Simulation summary

formula; case; method; remark; result
HBr-treated bixbyite In2O3(111) (bare before treatment, 1.7 HBr/nm² adsorbed); reaction HBr(g) → HBr(surface, split or whole), 1.78 nm² surface cell; rev-vdW-DF2//r2SCAN+rVV10; not checked against measurements; "average ΔE of reaction over the coverage range from zero to the present coverage -2.52 eV; coverage-averaged reaction energy, 0.6 nm⁻² → this coverage -2.46 eV"
amorphous HfO2 with 6.7 OH per nm², after replacing 5.0 OH per nm² by F; reaction OH(surface) + 1/2 F2(g) → F(surface) + 1/2 O2(g) + 1/2 H2(g), 1.20 nm² cell; HSE06//r2SCAN+rVV10; "not checked against measurements; a rebuilt layer, which a real surface needn't reach; one patch of a glass that a learned potential made"; average ΔE of reaction over the coverage range from zero to the present coverage -0.78 eV
formerly bare MgO(100) after exchanging 0.7 O per nm² for F at 2 F per O; reaction O(surface) + F2(g) → 2 F(surface) + 1/2 O2(g), 1.41 nm² surface cell; RPBE//r2SCAN+rVV10; not checked against measurements; average ΔE of reaction over the coverage range from zero to the present coverage -4.19 eV
initially bare Si0.5Ge0.5(100), with buckled dimers (p(2×2)), after adsorbing 1.6 Br per nm²; reaction 1/2 Br2(g) → Br(surface), 1.23 nm² surface cell; RPA@PBEsol//r2SCAN+rVV10; "r2SCAN+rVV10 missed its lab check on metals; one random arrangement of the alloy"; average ΔE of reaction over the coverage range from zero to the present coverage -2.09 eV